Computed values

CaSn₂Zn₂ (Fmmm) was studied in DFT (r2SCAN), where its calculated electronic band gap equals 0.00 eV.
Within DFT-PBEsol, the (11-20) As₃In₅NSb surface (R3m) (8.4 Å film) is found to have a calculated electronic band gap of 0.51 eV.